Crystal; Symmetry; Method; Average nearest-neighbor distance at the 10-coordinate Zr site [Å]
ZrTiMo2Si8; Pm; r2SCAN meta-GGA; 2.782